DFT results

DFT (LDA) predicts that trigonal CdS₅SeZn₅ in P3m1 has an orientationally averaged effective hole mass (harmonic average) of 0.414 m₀.